Computed values

ωB97X-D3(BJ) run on the gas-phase reaction CH3CH2SH + Si(O)(OSiH3)2 → Si(OH)(OSiH3)2(SCH2CH3), second reactant: a molecular model of a silanone, which is an Si=O; surface modeled: silica finished: length of the reacting H–S bond in the first reactant = 1.34 Å, Mayer bond order in reactant 1 of the H–S bond involved in the reaction = 0.97